Computed values

crystal & case & functional & remark & result \\
\hline
aqueous Si-O scission with F⁻ as the etching species (Si(OSiH3)(OH)2-OH cluster for SiO2) & 3 additional explicit water molecules, 1 M etchant, associative pathway, not the lowest path found & PBE0-D3(BJ)/SMD//B3LYP-D4 & this method missed its lab check & Gibbs energy barrier at 25 °C (largest rise from the reactants or any minimum reached first) 85.6 kJ/mol \\
silicon nitride wet-etch step in which H2O cleaves the Si-N bond of the model cluster Si(NH2)3-NHSi(NH2)3 in aqueous solution & microsolvated by 3 additional waters, in pure water, associative channel & r²SCAN-D4/SMD//B3LYP-D4 & this method missed its lab check; ωB97M-V's Si-N barriers are far below those from measured etch rates & Gibbs energy barrier at 25 °C (largest rise from the reactants or any minimum reached first) 64.8 kJ/mol; log10 of the Eyring rate per bond in s⁻¹ (25 °C, in pure water) 1.4 \\
F⁻-induced Si–C bond rupture in Si(OH)3-CH2CH2SiH3 (a molecular model of SiC or SiCO) in aqueous media & plus 3 explicit H2O, etchant conc. 1 M, proceeding associatively & LC-ωPBE-D3(BJ)/SMD//B3LYP-D4 & this method missed its lab check & Gibbs energy barrier at 25 °C (largest rise from the reactants or any minimum reached first) 181.0 kJ/mol; log10 of the Eyring rate per bond in s⁻¹ (25 °C, 1 mol/L of etchant) -18.9 \\
aqueous oxidation of the Si-Si bond of Si(OH)3-SiH3 (a cluster model of silicon) by H2O2 with F⁻ & stepwise oxidation mechanism, with 3 additional explicit waters, etchant as a preformed complex at 1 M & DLPNO-CCSD(T)/CBS//B3LYP-D4 plus ωB97M-V/SMD solvation & this method missed its lab check & Gibbs energy barrier at 25 °C (largest rise from the reactants or any minimum reached first) 68.9 kJ/mol; log10 of the Eyring rate per bond in s⁻¹ (25 °C, 1 mol/L of preassociated etchant) 0.7 \\
Ge–Sn oxidation by H2O2(aq) in GeSn modeled as the GeF3-SnH3 cluster & explicit solvation by 3 extra waters, 1 molar etchant, oxidation in more than one elementary step & LC-ωPBE-D3(BJ)/SMD//B3LYP-D4 & this method missed its lab check & Gibbs energy barrier at 25 °C (largest rise from the reactants or any minimum reached first, even off the path) 127.1 kJ/mol; log10 of the Eyring rate per bond in s⁻¹ (25 °C, 1 mol/L of etchant) -9.5 \\
the aqueous cleavage of the Si-N bond of Si(NH2)(OH)2-NH2 (a cluster model of silicon nitride) by acid hydrolysis with H3O⁺ & 3 further explicit waters, etchant at 1 mol/L, associative path & ωB97M-V/SMD//B3LYP-D4 & this method missed its lab check; ωB97M-V's Si-N barriers are far below those from measured etch rates & Gibbs energy barrier at 25 °C (largest rise from the reactants or any minimum reached first) 29.2 kJ/mol; log10 of the Eyring rate per bond in s⁻¹ (25 °C, 1 mol/L of etchant) 7.7 \\
silicon nitride wet-etch step in which H2O cleaves the Si-N bond of the model cluster Si(NH2)(OH)2-NHSiH3 in aqueous solution & microsolvated by 3 additional waters, in pure water, associative channel & ωB97M-V/SMD//B3LYP-D4 & this method missed its lab check; ωB97M-V's Si-N barriers are far below those from measured etch rates & Gibbs energy barrier at 25 °C (largest rise from the reactants or any minimum reached first) 53.8 kJ/mol; log10 of the Eyring rate per bond in s⁻¹ (25 °C, in pure water) 3.4 \\
aqueous cleavage of the Si-O bond of Si(OCH3)2(CH2OC(O)(CH2CH2CH3))-OCH3 by acid hydrolysis with H3O⁺ & plus 3 explicit H2O, etchant conc. 1 M, proceeding associatively & ωB97M-V/C-PCM//B3LYP-D4 & this method missed its lab check; probably too high, as the hydronium must stay beside the bond & Gibbs energy barrier at 25 °C (largest rise from the reactants or any minimum reached first) 68.3 kJ/mol; log10 of the Eyring rate per bond in s⁻¹ (25 °C, 1 mol/L of etchant) 0.8 \\
reaction of the OH⁻ anion with GeH2(OH)–SGeH3 (model compound for GeS2) that cleaves the Ge–S linkage in water & plus 3 explicit H2O, etchant conc. 1 M, proceeding associatively & ωB97M-V/C-PCM//B3LYP-D4 & this method missed its lab check & Gibbs energy barrier at 25 °C (largest rise from the reactants or any minimum reached first) 29.3 kJ/mol; log10 of the Eyring rate per bond in s⁻¹ (25 °C, 1 mol/L of etchant) 7.7 \\
the aqueous cleavage of the Si-N bond of Si(CH3)(NH2)2-NHSiH3 (a cluster model of SiCN) by acid hydrolysis with H3O⁺ & 3 further explicit waters, etchant at 1 mol/L, an alternative to the lowest path found, associative path & PBE0-D3(BJ)/SMD//B3LYP-D4 & this method missed its lab check; ωB97M-V's Si-N barriers are far below those from measured etch rates & Gibbs energy barrier at 25 °C (largest rise from the reactants or any minimum reached first) 72.5 kJ/mol \\
aqueous cleavage of the Si-O bond of Si(CH2NH2)(OH)2-OSiH3 (a cluster model of a low-k film or a silane's monolayer) by HF with H3O⁺ & 3 extra explicit H2O, [preassociated etchant] = 1 M, associative mechanism & ωB97M-V/C-PCM//B3LYP-D4 & this method missed its lab check & Gibbs energy barrier at 25 °C (largest rise from the reactants or any minimum reached first) 26.2 kJ/mol; log10 of the Eyring rate per bond in s⁻¹ (25 °C, 1 mol/L of preassociated etchant) 8.2 \\
Si–O bond cleavage in Si(NH2)3-OSiH3 (silicon oxynitride cluster model) via acid hydrolysis with H3O⁺ in water & 3 additional explicit water molecules, 1 M etchant, associative pathway, not the lowest path found & LC-ωPBE-D3(BJ)/SMD//B3LYP-D4 & this method missed its lab check & Gibbs energy barrier at 25 °C (largest rise from the reactants or any minimum reached first) 106.1 kJ/mol \\
aqueous Si-O scission with F⁻ as the etching species (Si(OSiH3)2Cl-OSiH3 cluster for SiO2) & plus 3 explicit H2O, etchant conc. 1 M, proceeding associatively & LC-ωPBE-D3(BJ)/SMD//B3LYP-D4 & this method missed its lab check; a lower path may exist & Gibbs energy barrier at 25 °C (largest rise from the reactants or any minimum reached first) 98.3 kJ/mol; log10 of the Eyring rate per bond in s⁻¹ (25 °C, 1 mol/L of etchant) -4.4 \\
reaction of HCl with GeH2(SiH3)–OH (model compound for SiGe) that cleaves the Ge–O linkage in aqueous solution & 3 extra explicit H2O, [preassociated etchant] = 1 M, associative mechanism & LC-ωPBE-D3(BJ)/SMD//B3LYP-D4 & this method missed its lab check & Gibbs energy barrier at 25 °C (largest rise from the reactants or any minimum reached first) 23.5 kJ/mol; log10 of the Eyring rate per bond in s⁻¹ (25 °C, 1 mol/L of preassociated etchant) 8.7 \\
breaking of the germanium-germanium bond in GeHF2-GeH3 (a molecular model of germanium) by the HF2⁻ ion in water & plus 3 explicit H2O, etchant conc. 1 M, proceeding associatively & PBE0-D3(BJ)/SMD//B3LYP-D4 & this method missed its lab check; B3LYP-D4 and ωB97M-V disagree, so the saddle may be misplaced; ωB97M-V's barriers for Ge and SiGe are far above those from measured etch rates & Gibbs energy barrier at 25 °C (largest rise from the reactants or any minimum reached first) 137.9 kJ/mol; log10 of the Eyring rate per bond in s⁻¹ (25 °C, 1 mol/L of etchant) -11.4 \\
Si–N bond rupture upon HF attack on the silicon nitride model compound Si(NHSiH3)2(OH)-NHSiH3 in aqueous media & 3 additional explicit water molecules, 1 M etchant, associative pathway, not the lowest path found & LC-ωPBE-D3(BJ)/SMD//B3LYP-D4 & this method missed its lab check; ωB97M-V's Si-N barriers are far below those from measured etch rates & Gibbs energy barrier at 25 °C (largest rise from the reactants or any minimum reached first) 56.4 kJ/mol \\